[r²SCAN on r²SCAN+rVV10 geometries] hydroxylated α-Al2O3 (0001) facet with bridge-bonded OH at a surface concentration of 15.3/nm², intact adsorbed AlI3, coverage = 0.73/nm2: ΔE_vac (adsorbate-covered minus adsorbate-free surface) = 2.14 eV